transition-state theory with Eckart tunneling on PBE0-D3(BJ)//ωB97X-D3(BJ) run on the gas-phase insertion SiH2I2 + GeH2 → GeH3SiHI2 (remark: the same calculation in ωB97M-V missed its lab check on rates; part of the path wasn't followed, so the barrier may be higher; overstated, as the saddle lies below the reactants; may be far slower at low pressure) finished: log10 of the rate constant in cm³ molecule⁻¹ s⁻¹ (100 °C, high-pressure limit) = -9.6, log10 of the rate constant in cm³ molecule⁻¹ s⁻¹ (200 °C, high-pressure limit) = -9.9, log10 of the rate constant in cm³ molecule⁻¹ s⁻¹ (300 °C, high-pressure limit) = -10.4, log10 of the rate constant in cm³ molecule⁻¹ s⁻¹ (400 °C, high-pressure limit) = -10.8
HISS run on near-interface W_Zn plus H in an a-HfO₂/a-InGaZn₄O₇ stack, 2.7 Å deep in a-InGaZn₄O₇, measured from interface 1 (remark: one site in one model; the glass itself may hold the carrier; includes a wider rearrangement of the stack; an unsure charge correction; its depth differs with its charge; not checked against measurements) finished: transition level above valence band of amorphous InGaZn4O7 (+5/+4) = 2.75 eV, transition level above valence band of amorphous InGaZn4O7 (+4/+2) = 3.04 eV
r2SCAN meta-GGA run on amorphous In-Ga-Zn oxide (In:Ga:Zn = 2:3:1), O atom (bonded to 1 In and 2 Ga; 2.71 Å from the defect) at an O vacancy (charge +2; the missing O was bonded to 1 In, 2 Ga and 1 Zn; nearest metals In at 2.0 Å, Ga at 2.0 Å, Zn at 2.2 Å, Ga at 2.4 Å and Ga at 3.4 Å) (remark: such values missed their lab check; a learned potential made the glass; includes a lasting rearrangement of the glass) finished: quadrupole coupling C_Q of ¹⁷O = 4.91 MHz, field-gradient asymmetry η = 0.06
r2SCAN meta-GGA run on interstitial O in amorphous In-Ga-O with an In/Ga atomic ratio of 1/2, site where the 0 charge state forms a peroxide anion, each O coordinated to two Ga, at 1.91 and 1.94 Å for one O and 1.99 and 2.03 Å for the other (remark: a learned potential made the glass; not checked against measurements, and a related check on crystals missed; a single hole may be bound too weakly; one site in one model; includes a lasting rearrangement of the glass) finished: transition level below conduction band (0/-1) = 0.75 eV, transition level above valence band (0/-1) = 1.11 eV
r2SCAN meta-GGA run on Nb (space group Im3̄m), unsupported 1.17-nm-thick nanosheet with (110) faces, made, thickness: 5 atomic layers, top-side adsorbate: ordered O at 6.4 atoms/nm², temperature: 300 K, transport direction: [11̄1̄], partitioning: atomic-sphere projection finished: share of the ballistic conductance (on the adsorbed O) = 1.3 %, share of the ballistic conductance (layer 1 from the top) = 17.5 %, share of the ballistic conductance (layer 2 from the top) = 18.6 %, share of the ballistic conductance (layer 3 from the top) = 21.6 %, share of the ballistic conductance (layer 4 from the top) = 18.4 %, share of the ballistic conductance (layer 5 from the top) = 22.7 %
r2SCAN meta-GGA run on 2H-WSe₂ (space group P6₃/mmc), H-Cl pair (Hᵢ–Cl_Se), 2H polytype, at the measured lattice, charge 0, Cs symmetry, atom: the defect's Cl, with 1 H, 2 W and 2 Se as neighbours finished: single-atom (Einstein) wavenumber (stiffest axis, with all other atoms held) = 270 cm-1, single-atom (Einstein) wavenumber (middle axis, with all other atoms held) = 241 cm-1, single-atom (Einstein) wavenumber (softest axis, with all other atoms held) = 236 cm-1
RPBE on rescaled r2SCAN geometries run on CoSi (space group P2₁3), unsupported 0.76-nm-thick nanosheet with (111) faces, made, top surface Co-terminated (cut 0.71 Å above the next Si layer), bottom surface different, 12 atomic layers, ordered N coverage of 3 nm⁻² on top only, 300 K, I ∥ [101̄] (remark: not checked against measurements; functionals differ widely on its moments) finished: ballistic conductance per width = 1.93 G₀/nm, ballistic conductance per cross-sectional area = 0.194 ×10¹⁵ S/m², ratio to the bulk's ballistic conductance per area = 2.57, ratio to the bulk's conductivity (at the same constant relaxation time) = 1.79, share of the ballistic conductance in the majority spin channel = 49 %, ratio to the clean film's ballistic conductance (along the same crystal direction) = 0.724
HSE06 on r2SCAN+rVV10 geometries run on Zn-doped monoclinic Hf₀.₅Zr₀.₅O₂ (P21/c) with Zn on 3.12% of cation sites and charge-compensating vacancies on 1.56% of O sites, -2% biaxial strain relative to the polar phase's (001) plane, lowest-energy orientation for this phase, one Zr₁₆Hf₁₅ZnO₆₃ SQS cell (remark: not checked against measurements) finished: highest filled level relative to the polar Pca21 film's (aligned at the anions) = -0.07 eV, lowest empty level relative to the polar Pca21 film's (aligned at the anions) = 0.06 eV
r2SCAN+rVV10 run on a shorted capacitor of wurtzite Al0.86B0.14N (0001) between Ru(0001) electrodes, 8 cation planes thick, ordered alloy with zigzag chains of the rarer cation, hcp Ru strained to fit the film, single domain, planes counted from the interface that the polarization points away from (remark: not checked against measurements; an interface reacted) finished: out-of-plane polar cation-anion offset in cation plane 1 = 0.59 Å, out-of-plane polar cation-anion offset in cation plane 2 = 0.57 Å, out-of-plane polar cation-anion offset in cation plane 3 = 0.57 Å, out-of-plane polar cation-anion offset in cation plane 4 = 0.57 Å, out-of-plane polar cation-anion offset in cation plane 5 = 0.57 Å, out-of-plane polar cation-anion offset in cation plane 6 = 0.57 Å
r2SCAN meta-GGA run on amorphous In-Zn oxide (In:Zn = 1:5), O atom (bonded to 1 In and 3 Zn; 3.03 Å from the defect) at an O vacancy (charge +2; the missing O was bonded to 2 In and 2 Zn; nearest metals In at 2.2 Å, Zn at 2.2 Å, In at 2.4 Å, Zn at 2.5 Å and Zn at 3.2 Å) (remark: such values missed their lab check; a learned potential made the glass; the structure isn't a minimum in HSE06) finished: quadrupole coupling C_Q of ¹⁷O = -1.63 MHz, field-gradient asymmetry η = 0.81
r2SCAN+rVV10 on rescaled rev-vdW-DF2 geometries run on Rh_Pt in Pt(111) (site depth 4.6 Å) (remark: the same calculation in rev-vdW-DF2 missed its lab check on pure metals) finished: substitution energy (Rh taken from solid Rh, Pt returned to solid Pt) = -0.07 eV
r2SCAN + Kubo-Greenwood on PBEsol geometries run on Al (space group Fm-3m), randomly placed Pt atoms on Al sites, 12.0 per 100 lattice sites, atoms at rest, averaged over directions finished: residual resistivity = 37.5 μΩ cm, residual resistivity per defect concentration = 3.1 μΩ cm per % of sites
HSE06 hybrid DFT run on YAl₃N₄ (space group Cm), Re substitutional on Al, alloy with ordered site occupancy, 2a crystallographic site with 4 adjacent nitrogen atoms, 1.96 Å away on average, μ_i set to the energy per atom of each pure element (remark: a hybrid suits this metal reservoir poorly; not checked against measurements) finished: formation energy with Fermi level at valence band top (charge 0) = 5.36 eV, formation energy with Fermi level at valence band top (charge -1) = 8.14 eV, formation energy with Fermi level at valence band top (charge -2) = 11.70 eV
r2SCAN meta-GGA run on amorphous In-Zn oxide (In:Zn = 1:2), O atom (bonded to 1 In and 3 Zn; 2.74 Å from the defect) at interstitial H (charge -1; as H on metal; nearest metals Zn at 1.6 Å, In at 2.2 Å, Zn at 2.4 Å, In at 3.1 Å and Zn at 3.1 Å) (remark: such values missed their lab check; a learned potential made the glass; usually not the lowest form at this charge) finished: quadrupole coupling C_Q of ¹⁷O = -2.51 MHz, field-gradient asymmetry η = 0.36
rev-vdW-DF2 run on reaction Hf(MeCp)2(CH3)* → Hf(MeCp)(CH3)* + (MeCp)* on Hf/N-terminated HfN(100) (remark: this method missed its lab check; DFT didn't follow the whole path) finished: activation barrier from the adsorbed reactant = 0.92 eV
ωB97X-D3(BJ) run on encounter complex in the gas-phase protolytic reaction of SiBr₂(NH₂)₂ with NH₃ yielding SiBr(NH₂)₃ and HBr, spin multiplicity 1 finished: Si-Br distance (bond that the reaction breaks) = 2.41 Å, Si-Br Mayer bond order (bond that the reaction breaks) = 0.84, H-N distance (bond that the reaction breaks) = 1.02 Å, H-N Mayer bond order (bond that the reaction breaks) = 0.93, Si-N distance (bond that the reaction forms) = 1.91 Å, Si-N Mayer bond order (bond that the reaction forms) = 0.76